{"compound": "OSG network (SiCOH) of composition Si32C16O48H32 whose bridging units are 25% CH2", "system": "reaction Si-O + HF → Si-F + H-O of one molecule with one Si-O bond, at one 1.63 Å bond picked for a low transition state, with the attacked Si bonded to 3 O and 1 C, and the leaving O to 2 Si at an angle of 138° to the bond", "method": "r²SCAN+rVV10", "remark": "this method missed its lab check on reaction energies; the glass is a bond-switching model", "Gibbs energy of reaction Δ_rG (25 °C, all partial pressures 1 bar) [eV]": 0.04, "Gibbs energy of reaction Δ_rG (400 °C, all partial pressures 1 bar) [eV]": 0.60, "Gibbs energy of reaction Δ_rG (900 °C, all partial pressures 1 bar) [eV]": 1.31}
{"compound": "amorphous Si:H at 10 at.% H concentration (cell composition H12Si108)", "system": "reaction Si-Si + NH3 → Si-NH2 + H-Si of one molecule with one Si-Si bond, at one 2.48 Å bond picked for a low transition state, with the attacked Si bonded to 1 H and 3 Si, and the leaving Si to 4 Si at angles of 101°, 118° and 126° to the bond", "method": "r²SCAN+rVV10", "remark": "this method missed its lab check on reaction energies; a learned potential made the glass; some cells of the glass have a lower form", "Gibbs energy of reaction Δ_rG (25 °C, all partial pressures 1 bar) [eV]": -0.20, "Gibbs energy of reaction Δ_rG (400 °C, all partial pressures 1 bar) [eV]": 0.36, "Gibbs energy of reaction Δ_rG (900 °C, all partial pressures 1 bar) [eV]": 1.04}
{"compound": "hydrogenated amorphous silicon carbonitride (a-SiCN:H, 39 at.% H, Si36N22C28H54 cell)", "system": "reaction Si-C + H2S → Si-SH + H-C of one molecule with one Si-C bond, at one 1.89 Å bond picked for a low transition state and for a low product, with the attacked Si bonded to 1 H, 1 N and 2 C, and the leaving C to 1 H and 3 Si at angles of 90°, 110° and 146° to the bond", "method": "r²SCAN+rVV10", "remark": "this method missed its lab check on reaction energies; the glass is a bond-switching model", "Gibbs energy of reaction Δ_rG (25 °C, all partial pressures 1 bar) [eV]": -1.10, "Gibbs energy of reaction Δ_rG (400 °C, all partial pressures 1 bar) [eV]": -0.50, "Gibbs energy of reaction Δ_rG (900 °C, all partial pressures 1 bar) [eV]": 0.26}
{"compound": "hydrogenated amorphous silicon nitride (SiN:H) with 20% H (modelled as Si44N62H26)", "system": "reaction Si-H + CH3OH → Si-OCH3 + H2 of one molecule with one Si-H bond, at one 1.47 Å bond picked for a low transition state, with the attacked Si bonded to 1 H and 3 N, and the leaving H to 1 Si", "method": "r²SCAN+rVV10", "remark": "this method missed its lab check on reaction energies; the glass is a bond-switching model", "change in Gibbs free energy for reaction plus byproduct release to the gas at 1 bar per gaseous species and 25 °C [eV]": -0.90, "change in Gibbs free energy for reaction plus byproduct release to the gas at 1 bar per gaseous species and 400 °C [eV]": -0.69, "change in Gibbs free energy for reaction plus byproduct release to the gas at 1 bar per gaseous species and 900 °C [eV]": -0.47}
{"compound": "amorphous SiOCN with 11 at.% H (Si40O40N18C10H14 model)", "system": "reaction Si-O + HF → Si-F + H-O of one molecule with one Si-O bond, at one 1.62 Å bond picked as typical, with the attacked Si bonded to 3 O and 1 N, and the leaving O to 2 Si at an angle of 120° to the bond", "method": "r²SCAN+rVV10", "remark": "this method missed its lab check on reaction energies; the glass is a bond-switching model; the attacked bond doesn't fully break", "Gibbs energy of reaction Δ_rG (25 °C, all partial pressures 1 bar) [eV]": 1.04, "Gibbs energy of reaction Δ_rG (400 °C, all partial pressures 1 bar) [eV]": 1.62, "Gibbs energy of reaction Δ_rG (900 °C, all partial pressures 1 bar) [eV]": 2.36}